Simulation summary

Calculations on an In dopant on a Tl site (site 2 of 2) in Cu4 Na1 O12 Te2 Tl3 (C2/m, monoclinic) (site fraction 1/6) with DFT (PBEsol) (remark: not the ground state) yield a computed HOMO-LUMO energy gap ΔE_HL of 0.000 eV. With DFT (PBEsol), we obtain for a neutral vacant S site (site 2 of 3) in Cd1 Hg7 S3 Te5 (P1, triclinic) (32-atom supercell) a computed HOMO-LUMO energy gap ΔE_HL of 0.066 eV. Calculations on a neutral La vacancy in LaCu4In (F-43m) (24-atom cell) with r2SCAN+SOC yield a computed HOMO-LUMO energy gap ΔE_HL of 0.000 eV. Calculations on a neutral Mg interstitial in MgV2O6 (C2/m) (27-atom cell) with DD-r2SCANH yield a computed HOMO-LUMO energy gap ΔE_HL of 2.380 eV and a cell spin magnetic moment of 2 μB.